Simulation summary

crystal  case  theory  remark  change in energy of the proposed path's highest point on going from the clean to the covered surface, both measured from the gas [eV]
reaction TaCl5* → TaCl4* + Cl* on Al-terminated Al3Ta(110) precovered with 5.0 C2H5 per nm²  slab area 1.4 × 10⁻¹⁴ cm² per cell  RPBE//rev-vdW-DF2  the layer rearranges into a higher form than its reference, and a lower one may exist; no saddle was found on the path; it binds differently on the clean surface  2.03